Computed values

Compound	Symmetry	Case	Theory	Result
Cu8Pt3	C2/m, No. 12	-	r2SCAN+rVV10	density of states N(E) averaged over approximately EF ± 0.4 eV 0.344 states/eV per atom
Ga2Ti2Y	I4/mmm, No. 139	(100) slab, 4.0 Å film	LDA	magnetic moment per atom 0.44 μB/atom
AlCrGaInO6	R3, No. 146	-	LDA	elastic stiffness coefficient c33 310.4 GPa; elastic stiffness coefficient c44 107.7 GPa; maximum zone-centre vibrational frequency of the computational cell 689.5 cm⁻¹; largest atomic spin magnetic moment 2.441 μB; magneto-crystalline anisotropy energy per atom (positive values indicate an easy axis) 0.005 meV/atom; magnetocrystalline anisotropy energy density (positive for an easy axis) 0.082 MJ/m³
CoFe5Ge6	P2/m, No. 10	neutral antisite Fe on the Ge sublattice (Fe_{Ge}) (next to 6 Fe), 24-atom cell	r2SCAN	density of states N(E) averaged over approximately EF ± 0.4 eV 0.617 states/eV per atom; near-EF spin polarization -21.90 %; net μ_spin per cell 27.55 μB; largest atomic spin magnetic moment 3.155 μB